{"compound": "CuGaAl", "space_group": "F-43m", "system": "wavelength: 350, thickness: 10", "method": "r2SCAN, from the optical spectrum", "plasma energy of the free electrons [eV]": 8.41}